Hg₃BeTeS₃ (#160), uniaxially strained by -2.4% along [1-100] / DFT-LDA / strain energy E_s: 2.357 meV/atom / stress along the uniaxial loading direction (positive for tension): -1.212 GPa